Computed values

Crystal  Case  Functional  Remark  Hf 4f7/2 binding energy (referenced to the vacuum level of the adsorbate-free surface, calibrated to one measured line) [eV]
pristine (-111) facet of m-HfO2  surface Hf atom (bonded to 6 O, and to Cl of the adsorbate; 1.1 Å below the adsorbate-free surface's top heavy atom; one of 2 alike) beside intact adsorbed TaCl5, coverage 0.76 per nm²  r2SCAN ΔSCF on r2SCAN+rVV10 geometries  its lab check passed, but had no case like this; its calibration, in a metal, may not carry over; less sure for a transition metal in a compound  21.68